DFT results

Formula & Space group & System & measured & Functional & Remark & E$_{vac}$ − E$_{CBM}$ [eV] \\
\hline
Al2NP & P3m1 & (11-20) surface, 12.2 Å film & - & DFT-PBE & - & 4.18 \\
ordered Sb$_2$Se$_{1.5}$Te$_{1.5}$ & - & substitutional S impurity at the Te site (site 3 of 3) in a sheet, 1/6 substitution & - & HSE06@PBE & doubtful & 4.50 \\
sodium antimonite(001) & #15 & d$_{slab}$ = 6.6 Å & - & TPSS & - & 2.97 \\
hexagonal gallium telluride & #194 & ultrathin sheet, thickness of 4 layers & - & PBE+D3 & - & 4.24 \\
InAlCTe(11$\bar{2}$0) & #160 & d$_{slab}$ = 3.9 Å & - & DFT-PBEsol & - & 3.75 \\
ordered CdS$_{0.2}$Se$_{0.4}$Te$_{0.4}$(11$\bar{2}$0) & #160 & d$_{slab}$ = 8.9 Å & - & DFT-PBE & - & 4.24 \\
ordered Hf$_{0.5}$Zr$_{0.5}$O$_2$(001) & #4 & d$_{slab}$ = 5.2 Å & - & HSE06@PBE & - & 1.39 \\
MoSTe & P-3m1 & sheet, 1 layer & - & PBE+D3(BJ) & doubtful & 3.27 \\
rock-salt PbSe & Fm-3m & (001) surface, 6.1 Å film & PbSe (Fm-3m): electron affinity = 4.2 eV & DFT-PBEsol & - & 3.26 \\
β-InGaO$_3$(100) & - & d$_{slab}$ = 12.7 Å & - & PBE+D3(BJ) & - & 4.98 \\
germanium(001) & - & H-passivated thin film, t = 10.1 Å & - & DFT-PBEsol & - & 3.60 \\
MgZn2Se3 & P3m1 & (11-20) surface, 6.1 Å film & - & DFT (LDA) & - & 3.78 \\
PbSnSSe(11$\bar{2}$0) & #160 & d$_{slab}$ = 8.4 Å & - & DFT-PBEsol & - & 3.60 \\
rubidium hexafluoroarsenate(11$\bar{2}$0) & #148 & d$_{slab}$ = 11.7 Å & - & RPBE & - & 4.14 \\
HgMgSeTe & R3m & (11-20) surface, 9.0 Å film & - & DFT-PBE & - & 4.09 \\
diamond cubic Si & Fd-3m & (111) surface, 12.6 Å film, hydrogen-capped & - & DFT-PBE & - & 3.78 \\